Calculated properties

Crystal	System	Method	Remark	Result
a free-standing (111) film of 5 cation layers cut from polar orthorhombic (Pca21) HfO2	polar axis c, at +3% biaxial strain, with 1 × (OH⁻ added on the positive face and H⁺ added on the negative face) per 48 Å² cell	r²SCAN+rVV10	not checked against measurements	average metal–oxygen bond distance for O bonded to 2 cations at the negatively poled surface 2.02 angstrom; Bader charge averaged over O atoms bound to 2 cations on the face with negative polarization charge -1.29 e; average metal–oxygen bond distance for O bonded to 3 cations at the negatively poled surface 2.18 angstrom; Bader charge averaged over O atoms bound to 3 cations on the face with negative polarization charge -1.34 e; average metal–oxygen bond distance for O bonded to 4 cations at the negatively poled surface 2.20 angstrom; Bader charge averaged over O atoms bound to 4 cations on the face with negative polarization charge -1.33 e
unsupported (011) nanosheet comprising 8 cationic layers of orthorhombic Pbcn-ZrO2	planes indexed using lattice constants 5.0, 5.6, 5.2 Å, after adsorption of 3 H2O on each face of the 38 Å² cell	r²SCAN+rVV10	not checked against measurements; the Pbcn crystal isn't quite a minimum; sensitive to the arrangement of H	mean bond distance from O to its 2 nearest-neighbor cations at the surface where the vacuum level is lower 2.03 angstrom; average Bader charge of O bonded to 2 cations at the surface with the lower vacuum level -1.30 e; mean bond distance from O to its 3 nearest-neighbor cations at the surface where the vacuum level is lower 2.13 angstrom; average Bader charge of O bonded to 3 cations at the surface with the lower vacuum level -1.32 e; mean bond length of OH with 1 nearest-neighbour cation at the face of lower vacuum energy 2.08 angstrom; average net Bader charge of OH with 1 cation neighbor at the lower-vacuum-level surface -0.69 e
free-standing (-111) slab of monoclinic (P21/c) Hf0.5Zr0.5O2 with 8 cation layers	interleaved Hf and Zr atomic planes, adsorbate-free	r²SCAN+rVV10	not checked against measurements	mean bond distance from O to its 2 nearest-neighbor cations at the surface where the vacuum level is lower 1.97 angstrom; average Bader charge of O bonded to 2 cations at the surface with the lower vacuum level -1.21 e; mean bond distance from O to its 3 nearest-neighbor cations at the surface where the vacuum level is lower 2.14 angstrom; average Bader charge of O bonded to 3 cations at the surface with the lower vacuum level -1.33 e; mean bond distance from O to its 4 nearest-neighbor cations at the surface where the vacuum level is lower 2.19 angstrom; average Bader charge of O bonded to 4 cations at the surface with the lower vacuum level -1.36 e
freestanding (001)-oriented rutile TiO2 (P42/mnm) film 12 cation layers thick	clean surface	r²SCAN+rVV10	not checked against measurements	average bond length of 2-fold coordinated surface O 1.86 angstrom; ⟨q_Bader⟩ of surface O_2c -1.13 e